DFT results

At the DFT-PBE level, In5PSb4 (space group R3m) (-1.5% uniaxial strain along [0001]) shows a mean transverse strain of 0.353 %.
According to DFT-PBE, La₂YLuO₆ (space group P3m1) ([11-20] axis strained uniaxially by +1%) has a mean transverse strain of -0.443 %.
According to DFT-PBE, MnFeAs (space group P4/nmm) ([110] axis strained uniaxially by +3%) has a mean transverse strain of -0.512 %.
According to DFT-PBEsol, Mo3Cr3Si2 (space group R32) (-1.5% uniaxial strain along [0001]) has a mean transverse strain of 0.435 %.
According to DFT-PBE, tetragonal lead(II) titanate (space group P4mm) ([110] axis strained uniaxially by +1.5%) has a mean transverse strain of -0.796 %.
According to DFT-PBEsol, lithium nitrate (space group R-3c) ([11-20] axis strained uniaxially by +2.25%) has a mean transverse strain of -0.474 %.
According to DFT-PBEsol, ordered In₁.₅Ga₁.₅N₂As (space group P3m1) ([0001] axis strained uniaxially by +2.25%) has a mean transverse strain of -0.638 %.
According to DFT-PBEsol, TiTaC₂ (space group R-3m) ([0001] axis strained uniaxially by +1%) has a mean transverse strain of -0.229 %.
At the DFT-PBEsol level, elemental tin (space group P4/nmm) ([001] axis strained uniaxially by +2%) shows a mean transverse strain of 2.755 %.
According to DFT-PBEsol, ordered In₀.₆Al₀.₄P (space group R3m) ([0001] axis strained uniaxially by +2.4%) has a mean transverse strain of -0.528 %.
According to DFT-r2SCAN, ordered Ge₀.₇₅Si₀.₂₅ (space group P-6m2) ([0001] axis strained uniaxially by +1.5%) has a mean transverse strain of -0.183 %.
At the DFT-PBEsol level, ordered Ge₀.₁Si₀.₉ (space group R3m) ([0001] axis strained uniaxially by -0.8%) shows a mean transverse strain of 0.146 %.
According to DFT-r2SCAN, SnHgSeTe (space group Pmm2) ([010] axis strained uniaxially by +3%) has a mean transverse strain of -1.034 %.
According to DFT-r2SCAN, tetragonal potassium metaniobate ([110] axis strained uniaxially by -0.75%) has a mean transverse strain of 0.287 %.
At the DFT-PBEsol level, trigonal tellurium ([1-100] axis strained uniaxially by -1.2%) shows a mean transverse strain of 0.321 %.
According to DFT-PBEsol, MgZn3S3Te (space group P3m1) (+3% uniaxial strain along [11-20]) has a mean transverse strain of -0.926 %.
At the DFT-PBEsol level, wurtzite aluminium nitride (space group P6₃mc) ([11-20] axis strained uniaxially by +3%) shows a mean transverse strain of -0.808 %.
At the DFT-PBEsol level, phenacite-type trigermanium tetranitride ([1-100] axis strained uniaxially by -0.75%) shows a mean transverse strain of 0.227 %.
According to DFT-PBEsol, aluminum orthoarsenate (space group I-4) ([001] axis strained uniaxially by -2%) has a mean transverse strain of 0.759 %.
According to DFT-PBE, ZnSiN2 (space group P3m1) (-1% uniaxial strain along [0001]) has a mean transverse strain of 0.200 %.
At the DFT (LDA) level, Sc₃In₂Ga₃ (space group P-6m2) ([0001] axis strained uniaxially by +1%) shows a mean transverse strain of -0.308 %.
At the DFT-PBE level, TaSi₇C₈ (space group R3m) ([0001] axis strained uniaxially by +1.6%) shows a mean transverse strain of -0.187 %.
At the DFT-PBE level, Sr₂CoMnO₅ (space group P4/mmm) ([001] axis strained uniaxially by -1.2%) shows a mean transverse strain of 0.266 %.
According to DFT-PBE, InBi (space group P4/nmm) (-2.4% uniaxial strain along [001]) has a mean transverse strain of 0.675 %.
At the DFT (LDA) level, strontium magnesium tungstate (space group I4/m) ([001] axis strained uniaxially by -0.5%) shows a mean transverse strain of 0.151 %.
According to DFT-PBE, LuAuGe (space group P6₃mc) ([11-20] axis strained uniaxially by +1.5%) has a mean transverse strain of -0.529 %.
According to DFT-PBEsol, B20 CoSi (space group P213) (-1.5% uniaxial strain along [110]) (remark: doubtful) has a mean transverse strain of 0.452 %.
According to DFT-PBEsol, ScGe₂NbO₈ (space group I-4) ([001] axis strained uniaxially by -1%) has a mean transverse strain of 0.217 %.
According to DFT-PBEsol, Ga₂AlBAs₄ (space group P3m1) ([1-100] axis strained uniaxially by -1.5%) has a mean transverse strain of 0.351 %.
According to DFT-PBE, Sc2In3GaN6 (space group P4mm) (-1.2% uniaxial strain along [001]) has a mean transverse strain of 0.387 %.
According to DFT-PBEsol, CdFeOS (space group R3m) ([0001] axis strained uniaxially by -1%) has a mean transverse strain of 0.504 %.
According to DFT-PBEsol, ordered In₀.₂₅Ga₀.₂₅Al₀.₅N (space group P-42m) ([001] axis strained uniaxially by +1.6%) has a mean transverse strain of -0.567 %.